Simulation summary

## HfZrC in R3m, (0001) surface
DFT (r2SCAN) results
surface formation energy: 1.7 J/m2

## triclinic Al3 Ca1 O7 Sc1 in P$\bar{1}$, carriers: electrons
hybrid DFT (HSE06) results
minimum vertical separation between the two lowest conduction bands near the CBM (HSE06, up to 5 eV): 1.16 eV

## rhombohedral Cu3 O12 Ta4(10$\bar{1}$1) slab in R3c
DFT (r2SCAN) results
remark: perhaps lowered by a distortion
surface formation energy: 1.0 J/m2

## SrNiO3 in Pnma
the study of doping limits (r2SCAN, against HSE06's band edges) results
lowest Fermi level attainable by p-type doping, referenced to the VBM: 0.82 eV
n-type doping limit below the conduction band minimum: -0.35 eV

## orthorhombic F6 Ga1 In1 Mg1 in Pnma
DFT (r2SCAN) results
E$_{ST}$ (hole): 1.94 eV
depth of the in-gap state of the self-trapped hole: 3.73 eV

## tetragonal N2 Ta1 Ti1 in P4/mmm
DFT (r2SCAN) results
volumetric mass density: 10.56 g cm⁻³
ΔE vs. competing phases: 154 meV/atom
cohesive energy: 7.05 eV atom⁻¹
density of states at the Fermi level: 0.42 per eV per atom

## triclinic Sc1 Se2 Si1 Te1 in P$\bar{1}$
r2SCAN+rVV10 results
E$_{form}$: -1.1 eV atom⁻¹

## monoclinic Ga17 N3 O21(011) slab in Cm
r2SCAN+rVV10 results
remark: may be polar
surface formation energy: 1.7 J/m2

## Sm2MnScO6 in P-1
r2SCAN+U results
ΔE vs. competing phases: 25 meV/atom

## orthorhombic Pb1 Pd1 Pt1 Zn1 in Cmcm
DFT (r2SCAN) results
compression modulus: 121 GPa

## orthorhombic As1 Ga1 O4 in Cmcm
r2SCAN+rVV10 results
energy of the next band above the CBM at the same k-point, relative to the CBM: 2.81 eV
smallest separation ΔE$_{min}$ to the next band for near-edge hole states: 0.19 eV
hole effective mass in the lightest direction: 0.84 m_e
highest hole effective mass in any crystal direction: 9.67 m_e
absolute VBM offset between spin channels: 0.00 eV
energy separation to the next band at the valence band maximum: 0.58 eV

## monoclinic C2 Hf8 K1 N8 in P2/m, helium in an interstitial position
DFT (r2SCAN) results
change in total cell magnetisation on addition of one helium atom: 0.00 Bohr magnetons

## Cu2BeHfTe4 in P-42m
hybrid DFT (HSE06) results
E$_{form}$: -0.5 eV atom⁻¹

## triclinic O25 Re2 Si4 V4 in P$\bar{1}$, fluorine at the oxygen position
the study of a defect in HSE06 (with r2SCAN+rVV10's lattice and size correction) results
HSE06 donor transition level of the dopant below the conduction-band minimum: 2.29 eV
HSE06 defect acceptor level above the VBM: 4.93 eV
HSE06 trap depth of the deepest defect level, relative to the nearest band edge: 2.29 eV

## cubic Ir1 Mg1 Ru1 Ta1(210) slab in F$\bar{4}$3m
DFT (r2SCAN) results
WF: 4.0 eV

## trigonal F6 Li1 Nb1 in P$\bar{3}$1c
G0W0 with spin-orbit coupling results
computed band gap: 9.9 eV